DFT results

At the PET-OMat-S (machine-learned potential) level, TaNb3As2P2 (Cm, no. 8) shows a heat of formation of -0.8 eV/atom.
According to PET-MAD-S 1.6 (machine-learned potential), Sc6Rh5Ge (Immm, no. 71) has a heat of formation of -1.0 eV/atom.
At the r²SCAN+D3(BJ) level, a 2D form of HfZrNbS6 (P312, no. 149) (1L nanosheet) shows a heat of formation of -1.5 eV/atom.
At the SevenNet-0 (machine-learned potential) level, IrBiSb (P2_1/c, no. 14) shows a heat of formation of -0.2 eV/atom.
At the rSCAN level, Ca2ScAg3 (P4/mmm, no. 123) (remark: doubtful: it includes the strain energy of another functional's geometry) shows a heat of formation of -0.3 eV/atom.
According to PBEsol, Mg8Ag6AlGa (I4/mmm) has a heat of formation of -0.2 eV/atom.
According to r2SCAN, Ta5W4Pd (P4/mmm) has a heat of formation of -0.1 eV/atom.
At the r2SCAN level, Cu3Ni3Sb2 (Fmmm, no. 69) shows a heat of formation of 0.0 eV/atom.
According to LDA, a sheet of CdSn2S3 (Imm2) (1 layer) (remark: doubtful: it relaxed to a cell whose proportions differ from the given one's by over 8%) has a heat of formation of -0.5 eV/atom.
At the PBEsol level, Fr2NaAlCl6 (Fm-3m, no. 225) shows a heat of formation of -1.9 eV/atom.
According to r2SCAN, Sc2GaSn3 (I4_1/amd, no. 141) has a heat of formation of -0.5 eV/atom.
At the PBEsol level, Ca3SiN3 (R-3, no. 148) shows a heat of formation of -1.2 eV/atom.